DFT results

When hafnium(IV) oxide (HfO$_{2}$) (P4$_{2}$/nmc) (+1.5% biaxial strain parallel to (001)) is calculated with DFT (PBEsol), the mean in-plane stress σ$_{∥}$ (positive = tensile) is 8.807 GPa. When Hf3Mo2CrN6 (P3m1) is calculated with SevenNet-0 (machine-learned potential) (remark: not the ground state), the cell volume per atom is 10.7 Å^3/atom. When AgLaO$_{2}$ (P$\bar{6}$m2) (-1.5% biaxial strain parallel to (0001)) is calculated with DFT (PBEsol), the cell volume per atom is 17.3 Å^3/atom. When CoLiOSe (R3m) (under 6 GPa) is calculated with PBE+U (remark: doubtful), the m$_{h}$* (harmonic average over directions) is 2.926 m0.